First-principles data

DFT (PBEsol) predicts that Y3Pd2In3 [P31m] has a density of states within about 0.4 eV of the Fermi level of 0.588 states/eV per atom.
r2SCAN meta-GGA gives Mo6NiGa [Pm-3] a density of states within about 0.4 eV of the Fermi level of 0.738 states/eV per atom.
mBEEF gives Hf3Zr4TaN8 [P3m1] a density of states within about 0.4 eV of the Fermi level of 0.267 states/eV per atom.
DFT-LDA predicts that SrMg4Zn [Pmma] has a density of states within about 0.4 eV of the Fermi level of 0.491 states/eV per atom.
DFT (PBEsol) gives a neutral V_Au center in LaIrAuAl5 [Imm2] (32-atom simulation cell) a density of states within about 0.4 eV of the Fermi level of 0.377 states/eV per atom.
DFT (PBEsol) predicts that Hf4Ni4Si5Ge3 [Cm] has a density of states within about 0.4 eV of the Fermi level of 0.267 states/eV per atom, a highest zone-centre vibration of the computed cell of 512.2 cm⁻¹ and an energy of mixing from HfNiSi2 and HfNiGe2 in the Cmcm structure of 17.70 meV/atom.
rVV10 gives a Bi_Se center (site 8 of 10) in Ta2Nb2MoSe10 [Cm] (1 out of 30) a density of states within about 0.4 eV of the Fermi level of 0.600 states/eV per atom.
HISS gives Ir substituting for Rh (11-fold site) in NbRh5Si [P4/mmm] (1 in 20) a density of states within about 0.4 eV of the Fermi level of 0.465 states/eV per atom.
HSE06 hybrid DFT predicts that ZrNi4In [F-43m] has a density of states within about 0.4 eV of the Fermi level of 0.581 states/eV per atom.
r²SCAN+rVV10 predicts that Fe13Co3 [P4/mmm] has a density of states within about 0.4 eV of the Fermi level of 0.547 states/eV per atom, a spin polarisation near the Fermi level of -45.91 % and a largest spin moment on one atom of 2.834 μB.
HISS gives NbRh2Cu [P4/mmm] a density of states within about 0.4 eV of the Fermi level of 0.178 states/eV per atom.
r2SCAN meta-GGA gives a neutral Au vacancy (site 4 of 5) in PdAu12Ag3 [P4/mmm] (32-atom cell) a density of states within about 0.4 eV of the Fermi level of 0.291 states/eV per atom.
HSE06 hybrid DFT gives a neutral Sr_i center in Ba4Sr5Ir [I4/mmm] (30-atom simulation cell) a density of states within about 0.4 eV of the Fermi level of 0.909 states/eV per atom.
r2SCAN meta-GGA predicts that Fe14CoPt [Pm-3m] has a density of states within about 0.4 eV of the Fermi level of 0.589 states/eV per atom, a spin polarisation near the Fermi level of -54.41 % and a largest spin moment on one atom of 2.887 μB.
DFT (PBEsol) gives a Ni_Pt center (4-fold site) in Y2Pt3CuGe4 [C222] (1 out of 9) a density of states within about 0.4 eV of the Fermi level of 0.434 states/eV per atom.
r²SCAN+rVV10 predicts that a W_Ti center in TiFe3C [Pm-3m] (1 out of 8) has a density of states within about 0.4 eV of the Fermi level of 0.560 states/eV per atom.